Ag2Al2TeSe3 (C2) by PET-MAD-S 1.6+D3(BJ) (machine-learned potential) => Hill shear modulus 16.31 GPa, Young's modulus E in the Hill approximation 44.44 GPa, maximum zone-centre vibrational frequency of the computational cell 353.6 1/cm, enthalpy of mixing ΔH_mix from the I-42d end members AgAlTe2 and AgAlSe2 9.292 meV atom⁻¹, Poisson's ratio (Voigt–Reuss–Hill average) 0.363, vL (polycrystal) 3.834 km/s